Computed values

monoclinic La₆PTe₃S₂ in C2/m; r2SCAN+rVV10; width of the energy range where the principal components of Re ε differ in sign: 0.26 eV; ⟨ε2^inter⟩ (800–2500 nm): 25
LaAg8Sn3 in P3m1; r2SCAN; width of the energy range where the principal components of Re ε differ in sign: 0.00 eV; ⟨ε2^inter⟩ (800–2500 nm): 64
trigonal PdRh₂Mg₆ in P-3m1; r2SCAN; width of the energy range where the principal components of Re ε differ in sign: 0.00 eV; ⟨ε2^inter⟩ (800–2500 nm): 36
Mg2Rh2Ga in P4/mbm; r2SCAN; width of the energy range where the principal components of Re ε differ in sign: 0.37 eV; ⟨ε2^inter⟩ (800–2500 nm): 12
Fe4Ni3 in P6/mmm; r2SCAN; width of the energy range where the principal components of Re ε differ in sign: 0.00 eV; ⟨ε2^inter⟩ (800–2500 nm): 32
tetragonal CuNi₃Ca₂P₄ in P-4m2; r2SCAN; width of the energy range where the principal components of Re ε differ in sign: 0.00 eV; ⟨ε2^inter⟩ (800–2500 nm): 32
rhombohedral In₂Cu₉Sc in R-3m; r2SCAN; width of the energy range where the principal components of Re ε differ in sign: 0.00 eV; ⟨ε2^inter⟩ (800–2500 nm): 54
hexagonal Rh₆Ge₂Si in P-62m; r2SCAN; width of the energy range where the principal components of Re ε differ in sign: 0.00 eV; ⟨ε2^inter⟩ (800–2500 nm): 53
tetragonal InNi₅Te in P4/mmm; r2SCAN; width of the energy range where the principal components of Re ε differ in sign: 0.00 eV; ⟨ε2^inter⟩ (800–2500 nm): 58
trigonal HfInS₂ in P3m1; r2SCAN+rVV10; width of the energy range where the principal components of Re ε differ in sign: 0.68 eV; ⟨ε2^inter⟩ (800–2500 nm): 15
monoclinic Ga₂Au₈Ge in C2/m; r2SCAN; width of the energy range where the principal components of Re ε differ in sign: 0.00 eV; ⟨ε2^inter⟩ (800–2500 nm): 67
tetragonal ZnAuCoNb in P4mm; r2SCAN; width of the energy range where the principal components of Re ε differ in sign: 0.00 eV; ⟨ε2^inter⟩ (800–2500 nm): 37
Y5Ni2Al3 in Cmcm; r2SCAN; width of the energy range where the principal components of Re ε differ in sign: 0.00 eV; ⟨ε2^inter⟩ (800–2500 nm): 37
tetragonal Pd₃Ca₂Ge₄Si in P-4m2; r2SCAN; width of the energy range where the principal components of Re ε differ in sign: 0.00 eV; ⟨ε2^inter⟩ (800–2500 nm): 35
trigonal Fe₇Mn₂ in P-3m1; r2SCAN; width of the energy range where the principal components of Re ε differ in sign: 0.00 eV; ⟨ε2^inter⟩ (800–2500 nm): 26
orthorhombic Al₅Pd₂Mg in Immm; r2SCAN; width of the energy range where the principal components of Re ε differ in sign: 0.00 eV; ⟨ε2^inter⟩ (800–2500 nm): 43